| Crystal | Theory | Remark | Reaction enthalpy at 298 K [kJ/mol] | Gibbs energy of reaction at 298 K and 1 bar [kJ/mol] | Gibbs energy of reaction at 500 K and 1 bar [kJ/mol] | Gibbs energy of reaction at 700 K and 1 bar [kJ/mol] |
|---|---|---|---|---|---|---|
| gas-phase reaction Ni(EtCp)2 + H2 → Ni(EtCp)H + EtCpH | ωB97M-V//PBE0-D3(BJ) | not checked against measurements | 151.5 | 128 | 111 | 95 |